DFT results

Crystal; Space group; Method; Remark; Ea(H2(g) dissociative adsorption, r2SCAN) [eV]; r2SCAN TS energy for H2 dissociation relative to the gas-phase molecule and clean surface [eV]
In4Sb3Se(102) slab; I-42m; DFT (r2SCAN); on (102), nearest to In and Sb; 0.818; 0.82